{"formula": "Cu2HgGeSe2Te2", "sg": "#38", "xc": "PET-MAD-S 1.6 (machine-learned potential)", "K0 [GPa]": 54}
{"formula": "Cd2Zn3Se3Te2", "sg": "Cm", "xc": "PET-OMAD-S+D3(BJ) (machine-learned potential)", "K0 [GPa]": 57}
{"formula": "Ag4Mg5Al", "sg": "#123", "xc": "MACE-MPA-0 (machine-learned potential)", "K0 [GPa]": 55}
{"formula": "Ni2Ag6In", "sg": "#71", "xc": "PBEsol", "K0 [GPa]": 130}
{"formula": "Ga4AlB3P8", "sg": "#25", "xc": "PET-OMat-S (machine-learned potential)", "K0 [GPa]": 100}
{"formula": "CaGd3Se4", "sg": "#65", "xc": "r²SCAN", "remark": "not the ground state", "K0 [GPa]": 72}
{"formula": "La2TiZnAs2O2", "sg": "#115", "xc": "HSE06", "K0 [GPa]": 82}
{"formula": "Hf2TaMn3", "sg": "#166", "xc": "PBEsol", "K0 [GPa]": 192}
{"formula": "Ba3Ga3Si2SbO14", "sg": "P321", "xc": "MACE-MPA-0+D3(BJ) (machine-learned potential)", "K0 [GPa]": 96}
{"formula": "HfZr4Ag", "sg": "#123", "xc": "PBEsol", "K0 [GPa]": 105}
{"formula": "Sc3FeSn", "sg": "#221", "xc": "PET-OMat-S (machine-learned potential)", "K0 [GPa]": 65}
{"formula": "C14H4Cl6N4", "sg": "#2", "xc": "PET-MAD-S 1.6+D3(BJ) (machine-learned potential)", "K0 [GPa]": 11}
{"formula": "Lu4Pd5In", "sg": "#123", "case": "on the lattice of Sc4Pd5In", "xc": "r²SCAN", "K0 [GPa]": 166}
{"formula": "BBr3", "sg": "#176", "case": "at 8 GPa", "xc": "LDA", "K0 [GPa]": 57}
{"formula": "Mo6Al7", "sg": "R-3m", "xc": "PET-OMat-S (machine-learned potential)", "K0 [GPa]": 162}
{"formula": "CoCu2Al4", "sg": "C2/m", "xc": "EAM (force field)", "remark": "doubtful: it relaxed to a cell whose proportions differ from the given one's by over 8%", "K0 [GPa]": 99}
{"formula": "Cu2In3Au2", "sg": "#12", "xc": "PBEsol", "K0 [GPa]": 102}
{"formula": "B4P3Bi", "sg": "#121", "xc": "GFN1-xTB (tight binding)", "K0 [GPa]": 142}
{"formula": "FeCo2Al4", "sg": "#139", "xc": "MACE-MPA-0 (machine-learned potential)", "K0 [GPa]": 150}
{"formula": "half-Heusler LuNiSb", "xc": "r²SCAN", "K0 [GPa]": 106}
{"formula": "Ti2CoAl5", "sg": "#123", "xc": "EAM (force field)", "K0 [GPa]": 93}
{"formula": "β-Ca3N2", "xc": "r²SCAN", "K0 [GPa]": 77}
{"formula": "HfCuGa2", "sg": "#63", "xc": "SevenNet-0 (machine-learned potential)", "K0 [GPa]": 120}
{"formula": "V3Mn4Si", "sg": "#166", "xc": "PET-OMat-S (machine-learned potential)", "K0 [GPa]": 209}